## orthorhombic ThScGe₄(102) surface (space group Amm2)
RPBE results
remark: on the second side of (102), next to Ge and Th
activation barrier Ea for N₂(ads) dissociation calculated with the RPBE functional: 1.38 eV
DFT-RPBE N₂ dissociation barrier starting from the gas-phase molecule: 1.12 eV
RPBE transition-state energy for N₂ dissociation: 1.119 eV

## Hf2Cu2In (space group P42/mnm), (101) surface
RPBE results
remark: on (101), next to Cu, Hf and In
activation barrier Ea for N₂(ads) dissociation calculated with the RPBE functional: 1.09 eV
DFT-RPBE N₂ dissociation barrier starting from the gas-phase molecule: 0.04 eV
RPBE dissociative adsorption energy of N₂ (adjacent fragments): -2.06 eV
RPBE transition-state energy for N₂ dissociation: 0.041 eV

## La4Ir2Te (space group R-3m), (0001) surface
RPBE results
remark: on (0001), next to Ir and La
activation barrier Ea for N₂(ads) dissociation calculated with the RPBE functional: 1.34 eV
DFT-RPBE N₂ dissociation barrier starting from the gas-phase molecule: 1.26 eV
RPBE dissociative adsorption energy of N₂ (adjacent fragments): -1.03 eV
RPBE transition-state energy for N₂ dissociation: 1.262 eV

## tetragonal Zr₁₀ReSb₅(110) surface (space group I422)
RPBE results
remark: on the Zr side of (110), next to Zr
activation barrier Ea for N₂(ads) dissociation calculated with the RPBE functional: 0.81 eV
RPBE transition-state energy for N₂ dissociation: -2.351 eV
RPBE dissociative adsorption energy of N₂ (adjacent fragments): -5.21 eV